Simulation summary

Within DFT (r2SCAN), Ca5Au4Zn [P4/mmm] is found to have a width of the energy range where the principal components of Re ε differ in sign of 0.00 eV and a mean imaginary part of the interband dielectric function from 800 to 2500 nm of 7.1.
Within r²SCAN shifted to the HSE06 gap, CeIn2WO8 [Cmmm] is found to have a photon energy at which the direct absorption coefficient reaches 1 μm⁻¹ of 4.12 eV, a calculated onset–gap separation (E_onset − E_gap) of 0.44 eV, a photon energy at which the direct absorption coefficient reaches 10 μm⁻¹ of 4.93 eV, an optical absorption coefficient for vertical transitions at a wavelength of 589 nm of 0.00 per μm and a photovoltaic efficiency limit of a 0.5 μm film from direct optical transitions of 0.0 %.
U2PN2 [P-3m1] was studied in DFT (r2SCAN), where its orbital-resolved DOS at EF for U 6d (eV⁻¹ per U atom) equals 0.060, its orbital-resolved DOS at EF for U 5f (eV⁻¹ per U atom) equals 1.25, its orbital-resolved DOS at EF for P 3p (eV⁻¹ per P atom) equals 0.041 and its orbital-resolved DOS at EF for N 2p (eV⁻¹ per N atom) equals 0.012.
Within DFT (r2SCAN), Cu3Al [No. 223] is found to have a R(450 nm) of 65 %, a R(550 nm) of 69 %, a R(633 nm) of 58 % and a R(650 nm) of 57 %.
EuBi2 [Cmcm] was studied in r²SCAN+rVV10, where its largest sphere-integrated spin magnetic moment equals 6.87 Bohr magnetons.
Within DFT (r2SCAN), Ca2CoC [No. 122] is found to have a ⟨q_Bader⟩(Ca) of 1.22 e, a ⟨q_Bader⟩(Co) of -0.73 e and a ⟨q_Bader⟩(C) of -1.68 e.
niobium arsenide [No. 194] was studied in DFT (r2SCAN), where its color coordinate L* equals 78, its a* coordinate in CIELAB color space equals 0.00, its CIE b* equals 2 and its colour coordinate C* (CIELAB) equals 2.
Within hybrid DFT (HSE06), KTlMnBr4 [No. 11] is found to have a largest absolute integrated magnetization in any Mn atomic sphere of 4.40 Bohr magnetons.
Within DFT (r2SCAN), ErCoGe [No. 62] is found to have a net moment of the non-4f electrons of 0.00 μB per formula unit.
Within DFT (r2SCAN), Sc5TiAl3 [No. 193] is found to have a Sc–Al nearest-neighbor distance of 2.78 Å, a Sc–Sc nearest-neighbor distance of 3.04 Å and a Ti–Ti nearest-neighbor distance of 3.04 Å.
Within r²SCAN+U+rVV10, VSe2F5 [No. 2] is found to have a modulus of hydrostatic compression of 23.3 GPa.
Bi3Mn2O7 [No. 8] was studied in r²SCAN+U, where its atomic volume equals 14.2 Å³ per atom.